First-principles data

Q: What does transition-state theory on rev-vdW-DF2//r2SCAN+rVV10 give for (cyclopentadienyl)tris(dimethylamido)hafnium adsorbed on a full inhibitor layer of trimethoxy(propyl)silane (bound by Si(nPr)(OMe)3 + H* → SiC5H13O2* + CH4O; 2.5 per nm²), less one molecule per cell, on amorphous HfO2 with 6.7 OH per nm² (1.19 nm² cell, gas at 10 Pa) (remark: not checked against measurements; one patch of a glass that a learned potential made; with estimated vibrations)?
A: The log10 of the equilibrium fractional coverage by the intact molecule, ignoring reactions (250 °C) is -7.2.